With DFT-r2SCAN, we obtain for Mg$_{2}$Pd$_{5}$ (C2/c) an elastic constant (C11) of 203 GPa, an elastic constant (C12) of 97.1 GPa, an elastic constant (C13) of 104 GPa, an elastic constant (C22) of 204 GPa, an elastic constant (C23) of 101 GPa and an elastic constant (C33) of 199 GPa.
Calculations on CaAu2Zn10 (Fmmm) with DFT-r2SCAN yield a plasma frequency of 5.83 eV, a rms Fermi velocity of 8.19 ×10⁵ m/s, a resistivity times mean free path of 12.9 ×10⁻¹⁶ Ω m², a lowest plasma frequency of 5.24 eV, a highest plasma frequency of 6.50 eV and a resistivity times mean free path along best axis of 11.0 ×10⁻¹⁶ Ω m².
Calculations on Ba$_{5}$Ta$_{2}$O$_{9}$Cl$_{2}$ (P6$_{3}$/mmc) with r2SCAN shifted to the HSE06 gap yield a refractive index at long wavelengths of 1.82, an electronic permittivity of 3.31, a refractive index at 589 nm of 1.85, a birefringence at long wavelengths of 0.010, a birefringence at 589 nm of 0.013 and a Abbe number of 39.
With r2SCAN+rVV10, we obtain for Y$_{2}$ZnTe$_{4}$ (Pnma) a field gradient Vzz (Zn) of 0.45 ×10²¹ V/m², a field gradient's asymmetry (Zn) of 0.54, a quadrupole coupling size (Zn) of 1.33 MHz and a highest NQR line (Zn) of 0.378 MHz.
With r2SCAN+rVV10, we obtain for Tl$_{3}$Sc$_{2}$PuTe$_{6}$ (C2/m) a distance to the next valence band of its spin of 0.34 eV.
With r2SCAN shifted to the HSE06 gap, we obtain for NaLi$_{2}$PbF$_{8}$ (P2/m) a refractive index at 589 nm (at 15° from c) of 1.49, a refractive index at 589 nm (along b) of 1.49 and a refractive index at 589 nm (at 18° from a) of 1.72.
Calculations on Li$_{2}$B$_{10}$H$_{10}$ (P6$_{4}$22) with DFT-r2SCAN yield an electrons per atom (filled shells, B 2p) of 2.5, a band centre from the valence band top (filled shells, B 2p) of -2.95 eV, an electrons per atom (filled shells, H 1s) of 1.0 and a band centre from the valence band top (filled shells, H 1s) of -3.50 eV.
Calculations on Ba3Fe2AlO9 (P-3m1) with r2SCAN+U yield an electrons per atom (filled shells, Ba 5p) of 5.9, a band centre from the Fermi level (filled shells, Ba 5p) of -9.71 eV, an electrons per atom (filled shells, Fe 3d) of 5.7, a band centre from the Fermi level (filled shells, Fe 3d) of -5.51 eV, an electrons per atom (filled shells, Al 3p) of 0.6 and a band centre from the Fermi level (filled shells, Al 3p) of -3.84 eV.
With DFT-HSE06, we obtain for C$_{12}$H$_{9}$ClMnN$_{8}$ (P-1) a computed band gap of 1.8 eV.
Calculations on AgPdSe$_{3}$ (C2/m) with DFT-r2SCAN yield a mean Bader basin volume (Ag) of 20.7 Å³, a mean Bader basin volume (Pd) of 16.8 Å³ and a mean Bader basin volume (Se) of 24.0 Å³.
With r2SCAN+rVV10, we obtain for Na$_{3}$La$_{2}$PuS$_{6}$ (C2/m) a mean electron effective mass of 21.00 electron masses.
With r2SCAN+rVV10, we obtain for EuRe$_{2}$O$_{8}$ (P-3m1) an electrons per atom (filled shells, O 2p) of 4.7 and a band centre from the valence band top (filled shells, O 2p) of -5.85 eV.